* aminated monoclinic HfO2(001), with 3.8 bridging NH2 and 3.8 bridging OH per nm², surface Hf atom (bonded to 6 O, and to O of the adsorbate; 1.6 Å below the adsorbate-free surface's top heavy atom) beside reacted CO2 (turned into CH2NO2 (with NH2 from the slab, on Hf)), coverage 0.95 per nm²: r2SCAN on r2SCAN+rVV10 geometries (remark: the surface is metastable, as it has a lower form; other products may be lower) initial-state Bader charge of Hf (no core hole) 2.66 e, Bader charge of Hf with the core hole (hole charge included) 2.81 e